pristine am-HfO₂ surface, surface O atom (bonded to H and 2 Hf; 0.5 Å below the adsorbate-free surface's top heavy atom) beside reacted EtSH (split into C2H5S (on Hf) and H (on O)), θ = 0.84 nm⁻²
functional: r²SCAN+rVV10
remark: one small patch, and a learned potential made the glass; other products may be lower
length of the O–H bond: 0.97 angstrom
smallest bonded O–Hf distance: 2.16 angstrom
largest bond length d(O–Hf): 2.18 angstrom

α-cristobalite SiO2(101) with 4.9 single silanols per nm², surface O atom (bonded to H and Si, and to Mg of the adsorbate; 0.5 Å below the adsorbate-free surface's top heavy atom) beside the adsorbed product of the step O-Mg(EtCp)* + O3 → O-Mg(EtCpO3)* (earlier: Mg(EtCp)2 binds at O-H and loses EtCp as EtCpH), coverage 0.61 per nm²
functional: r²SCAN+rVV10
remark: the product may have lower forms
length of the O–H bond: 1.02 angstrom
length of the O–Si bond: 1.65 angstrom
distance from surface O to the bonded Mg atom of the adsorbate: 2.19 angstrom